monoclinic CoNi4Pd in #12 ([100] axis strained uniaxially by +3%) was studied in DFT-PBEsol, where its near-Fermi-level density of states (DOS, window half-width ≈ 0.2 eV) equals 1.367 states/eV per atom, its spin polarization near EF equals -76.53 %, its maximum site-projected spin moment equals 1.848 μB, its strain energy equals 5.350 meV per atom and its uniaxial tensile stress (negative in compression) equals 5.357 GPa.
trigonal BaIrO6Pt in #149 (under biaxial strain of +1% in the (0001) plane, other dimensions fixed) was studied in DFT (LDA), where its near-Fermi-level density of states (DOS, window half-width ≈ 0.2 eV) equals 0.798 states/eV per atom, its spin polarization near EF equals 6.25 % and its maximum site-projected spin moment equals 0.400 μB.
Within BEEF-vdW, rhombohedral Er2SbSe in #166 (constrained to the Sc2SbSe lattice) is found to have a near-Fermi-level density of states (DOS, window half-width ≈ 0.2 eV) of 2.408 states/eV per atom, an average electron speed at the Fermi level of 0.692 10⁵ m/s, a spin polarization near EF of -92.50 % and a maximum site-projected spin moment of 2.432 μB.
Within MGGAC, YHfCoGe2 in I-4m2 is found to have a near-Fermi-level density of states (DOS, window half-width ≈ 0.2 eV) of 0.607 states/eV per atom, a spin polarization near EF of -17.10 % and a maximum site-projected spin moment of 1.720 μB.
MnP-type tungsten phosphide in #62 was studied in DFT (r2SCAN), where its near-Fermi-level density of states (DOS, window half-width ≈ 0.2 eV) equals 0.367 states/eV per atom.
orthorhombic PdPt2Ta in #59 (biaxial ε∥ = -1.6%, (001) plane) was studied in vdW-DF-C09, where its near-Fermi-level density of states (DOS, window half-width ≈ 0.2 eV) equals 0.406 states/eV per atom.
Within DFT (LDA), hexagonal CeInRh in #189 (biaxial ε∥ = +1.5%, (0001) plane) is found to have a near-Fermi-level density of states (DOS, window half-width ≈ 0.2 eV) of 1.819 states/eV per atom.
BaNbS3 in Pm-3m (+1% biaxial strain in the (001) plane) was studied in r2SCAN+SOC, where its near-Fermi-level density of states (DOS, window half-width ≈ 0.2 eV) equals 0.285 states/eV per atom, its strain energy equals 2.327 meV per atom and its half-trace of the in-plane stress tensor (compression negative) equals 1.654 GPa.
Within hybrid DFT (HSE06), trigonal Ga2Pt2ScSr in #164 is found to have a near-Fermi-level density of states (DOS, window half-width ≈ 0.2 eV) of 0.511 states/eV per atom.
AuIn2 in Fm-3m (+1.5% uniaxial strain along [111], other dimensions held) was studied in r2SCAN+SOC, where its near-Fermi-level density of states (DOS, window half-width ≈ 0.2 eV) equals 0.335 states/eV per atom, its average electron speed at the Fermi level equals 11.42 10⁵ m/s, its strain energy equals 1.217 meV per atom and its uniaxial tensile stress (negative in compression) equals 1.387 GPa.
rhombohedral I6PbPd in #166 (biaxial ε∥ = +1.5%, (0001) plane) was studied in r2SCAN-L (remark: doubtful: the average over energy may be far from the value at the Fermi level itself, and can even change the other way), where its near-Fermi-level density of states (DOS, window half-width ≈ 0.2 eV) equals 0.508 states/eV per atom.
Within r2SCAN+rVV10, tetragonal LaNiRhSn2 in #129 (biaxial ε∥ = -4.5%, (001) plane) (remark: doubtful) is found to have a near-Fermi-level density of states (DOS, window half-width ≈ 0.2 eV) of 0.496 states/eV per atom.
Measurements on unstrained CoPd3 (phase not stated) find an ordered moment of 1.92 μB (for Co, neutron diffraction). CoPd3 in P4/nmm (on the lattice of CoNi3) was studied in PBEsol+SOC, where its near-Fermi-level density of states (DOS, window half-width ≈ 0.2 eV) equals 1.182 states/eV per atom, its maximum site-projected spin moment equals 1.397 μB and its maximum absolute m_orb over all atomic sites equals 0.034 μB.
tetragonal CLa2Mg2Sb2 in #139 was studied in r2SCAN+D3(BJ)-ATM, where its near-Fermi-level density of states (DOS, window half-width ≈ 0.2 eV) equals 0.131 states/eV per atom.
Within GAM, rhombohedral Cu2PdZn2 in #166 is found to have a near-Fermi-level density of states (DOS, window half-width ≈ 0.2 eV) of 0.257 states/eV per atom.
Within DFT (r2SCAN), tetragonal Ni5PbSi in #123 (constrained to the Ni5GeSi lattice) is found to have a near-Fermi-level density of states (DOS, window half-width ≈ 0.2 eV) of 0.196 states/eV per atom.
Within r2SCAN+rVV10, orthorhombic HNiSe2 in #31 (constrained to the HNiS2 lattice) is found to have a near-Fermi-level density of states (DOS, window half-width ≈ 0.2 eV) of 0.285 states/eV per atom.
Within DFT-PBEsol, orthorhombic BaF5Pd in #71 is found to have a near-Fermi-level density of states (DOS, window half-width ≈ 0.2 eV) of 0.085 states/eV per atom.
Within DFT (r2SCAN), Cr2NbWN4 in P3m1 is found to have a near-Fermi-level density of states (DOS, window half-width ≈ 0.2 eV) of 0.372 states/eV per atom.
hexagonal CoHf3Sb2Zr3 in #189 was studied in DFT (r2SCAN), where its near-Fermi-level density of states (DOS, window half-width ≈ 0.2 eV) equals 0.675 states/eV per atom.
Within hybrid DFT (HSE06), Hf6InBi in Pm-3 (on the lattice of Ti6InBi) is found to have a near-Fermi-level density of states (DOS, window half-width ≈ 0.2 eV) of 0.725 states/eV per atom.
Within LDA+SOC, tetragonal CoNiRu4Ta2 in #123 is found to have a near-Fermi-level density of states (DOS, window half-width ≈ 0.2 eV) of 1.042 states/eV per atom.
Experimentally, unstrained Co2MnSn (L2_1, Fm-3m) has an ordered moment of 3.6 μB (for Mn). cubic Co2MnSn in #225 ([110] axis strained uniaxially by +1%) was studied in DFT-PBEsol, where its near-Fermi-level density of states (DOS, window half-width ≈ 0.2 eV) equals 0.330 states/eV per atom, its average electron speed at the Fermi level equals 5.322 10⁵ m/s, its spin polarization near EF equals 80.83 %, its maximum site-projected spin moment equals 3.136 μB, its E_MCA (positive: easy axis, negative: easy plane) equals 0.004 meV per atom and its Ku equals 0.052 MJ/m³.
La4IrRh3Au2 in Cm (+0.75% uniaxial strain along [100]) was studied in vdW-DF-cx, where its near-Fermi-level density of states (DOS, window half-width ≈ 0.2 eV) equals 0.694 states/eV per atom.
Within MGGAC, orthorhombic AlCu6Ti in #25 is found to have a near-Fermi-level density of states (DOS, window half-width ≈ 0.2 eV) of 0.422 states/eV per atom.
Within DFT (r2SCAN), tetragonal RuTa6Zr in #139 (constrained to the Ta6VRu lattice) is found to have a near-Fermi-level density of states (DOS, window half-width ≈ 0.2 eV) of 0.870 states/eV per atom.
Ce2N2Cl5 in Cmmm was studied in DFT (LDA), where its near-Fermi-level density of states (DOS, window half-width ≈ 0.2 eV) equals 1.253 states/eV per atom.
tetragonal MnPd6Zr in #123 was studied in DFT (r2SCAN), where its near-Fermi-level density of states (DOS, window half-width ≈ 0.2 eV) equals 0.614 states/eV per atom, its spin polarization near EF equals -3.07 %, its maximum site-projected spin moment equals 4.336 μB and its atomic orbital magnetic moment (most magnetic element) equals 0.006 μB.
TaSb in P213 (on the lattice of ScSb) was studied in WC, where its near-Fermi-level density of states (DOS, window half-width ≈ 0.2 eV) equals 0.912 states/eV per atom.
hexagonal ordered La3In0.5Ga0.5 in #187 was studied in MS2, where its near-Fermi-level density of states (DOS, window half-width ≈ 0.2 eV) equals 1.206 states/eV per atom.
Sc5Co4Ge in P4/mmm (on the lattice of Sc5Co4Sn) was studied in DFT (LDA), where its near-Fermi-level density of states (DOS, window half-width ≈ 0.2 eV) equals 0.482 states/eV per atom.
Within AM05, monoclinic IrRhSi2 in #11 (biaxial ε∥ = -1%, (010) plane) (remark: doubtful: the average over energy may be far from the value at the Fermi level itself, and can even change the other way) is found to have a near-Fermi-level density of states (DOS, window half-width ≈ 0.2 eV) of 0.380 states/eV per atom.